First-principles data

Task: estimate the r²SCAN result for PdTa4S8 in P63/mmc.
Answer: magnetic polarization J 0.059 T and spin polarisation at the Fermi level -2 %

Task: estimate the r²SCAN result for FeIr9Zr2 in P4/mmm.
Answer: Fe atomic magnetic moment μ(Fe) 3.27 μ_B

Q: What does r²SCAN shifted to the HSE06 gap give for FrSrAsO4 in P21/m?
A: The threshold energy for direct absorption of 1 per micrometer is 5.90 eV, the calculated absorption onset energy minus bandgap is 0.45 eV, the threshold energy for direct absorption of 10 per micrometer is 6.67 eV, the α_dir(589 nm) is 0.00 per μm and the ideal solar cell efficiency η (thickness L = 0.5 μm, direct absorption) is 0.0 %.

Q: What does r²SCAN give for InY5Zn2 in I4/mcm?
A: The interstitial electron count per f.u. is 0.10.